Computed values

When the (11-20) surface of GeSnC2 (R3m) (6.8 Å film) is calculated with DFT-PBE, the average nearest-neighbour interatomic distance is 1.771 angstrom, the slab thickness between the outermost nuclei is 5.835 angstrom and the minimum atomic pair distance r_min is 1.313 angstrom. We ran DFT-PBE on Mo3NaSe3(0001) (P63/m) (6.8 Å film) and found that its average nearest-neighbour interatomic distance is 2.626 angstrom, its slab thickness between the outermost nuclei is 4.592 angstrom and its minimum atomic pair distance r_min is 2.469 angstrom. When a (001)-oriented slab of PdSi (about 12 Å thick, with Al for the outermost Si) is calculated with DFT-PBEsol, the average nearest-neighbour interatomic distance is 2.419 angstrom, the geometric thickness (center to center of the outermost atoms) is 10.98 angstrom and the substituent–host nearest-neighbor distance in the film is 2.449 angstrom. We ran DFT (r2SCAN) on orthorhombic ZnSb(001) (Pbca) (4.0 Å film) and found that its average nearest-neighbour interatomic distance is 2.515 angstrom, its slab thickness between the outermost nuclei is 2.189 angstrom and its minimum atomic pair distance r_min is 2.486 angstrom. We ran PBE+D3(BJ) on a sheet of TaWS4 (Pmma) (1 layer) and found that its average nearest-neighbour interatomic distance is 2.427 angstrom, its geometric thickness (center to center of the outermost atoms) is 3.145 angstrom, its a-axis lattice constant is 3.245 angstrom and its lattice constant b is 5.633 angstrom. When Pd4Co3(100) (C2/m) (10.5 Å film) is calculated with DFT (LDA), the average nearest-neighbour interatomic distance is 2.489 angstrom, the slab thickness between the outermost nuclei is 9.449 angstrom and the minimum atomic pair distance r_min is 2.458 angstrom. We ran DFT-PBEsol on pyrite-type NiS2(001) (11.0 Å film) and found that its average nearest-neighbour interatomic distance is 2.162 angstrom, its slab thickness between the outermost nuclei is 9.632 angstrom and its minimum atomic pair distance r_min is 2.091 angstrom. When VTiSi4(010) (Amm2) (5.2 Å film) is calculated with DFT-PBEsol, the average nearest-neighbour interatomic distance is 2.465 angstrom, the slab thickness between the outermost nuclei is 3.804 angstrom and the minimum atomic pair distance r_min is 2.391 angstrom. We ran DFT-PBE on Sr4As2O(100) (I4/mmm) (7.3 Å film) and found that its average nearest-neighbour interatomic distance is 2.753 angstrom, its slab thickness between the outermost nuclei is 5.355 angstrom and its minimum atomic pair distance r_min is 2.436 angstrom. When NbTa2C3(10-10) (P-3m1) (8.2 Å film) is calculated with DFT-PBEsol, the average nearest-neighbour interatomic distance is 2.078 angstrom, the slab thickness between the outermost nuclei is 6.967 angstrom and the minimum atomic pair distance r_min is 1.997 angstrom. When a 2D form of AlCuI4 (C2/m) (3 layers) is calculated with PBE+D3(BJ), the average nearest-neighbour interatomic distance is 2.752 angstrom, the geometric thickness (center to center of the outermost atoms) is 16.62 angstrom and the mean interlayer distance is 6.627 angstrom. We ran PBE+D3(BJ) on a 2D form of GaInSe2 (R3m) (1 layer) and found that its average nearest-neighbour interatomic distance is 2.575 angstrom, its geometric thickness (center to center of the outermost atoms) is 5.129 angstrom and its a-axis lattice constant is 3.897 angstrom. We ran DFT-PBEsol on C40 VSi2(0001) (P6422) (6.3 Å film) and found that its average nearest-neighbour interatomic distance is 2.481 angstrom, its slab thickness between the outermost nuclei is 4.339 angstrom and its minimum atomic pair distance r_min is 2.433 angstrom. When In(11-20) (R-3m) (9.0 Å film) is calculated with DFT-PBE, the average nearest-neighbour interatomic distance is 3.172 angstrom, the slab thickness between the outermost nuclei is 6.586 angstrom and the minimum atomic pair distance r_min is 3.162 angstrom. We ran DFT-PBEsol on NbAlO4(010) (Pnc2) (4.6 Å film) and found that its average nearest-neighbour interatomic distance is 1.758 angstrom, its slab thickness between the outermost nuclei is 4.830 angstrom and its minimum atomic pair distance r_min is 1.701 angstrom. When rock salt TaC(110) (9.4 Å film) is calculated with DFT-PBEsol, the average nearest-neighbour interatomic distance is 2.159 angstrom, the slab thickness between the outermost nuclei is 7.887 angstrom and the minimum atomic pair distance r_min is 2.089 angstrom.